compound & space group & case & method & density of states within about 0.2 eV of the Fermi level [states/eV per atom] & spin polarisation near the Fermi level [%] & largest spin moment on one atom [μB] & energy relative to the unstrained cell [meV/atom] & mean in-plane stress, positive in tension [GPa] \\
\hline
alpha-VSr2O4 & I4/mmm & biaxially strained by +2% in the (001) plane & PBEsol & 0.400 & 84.10 & 0.635 & 8.915 & 4.949 \\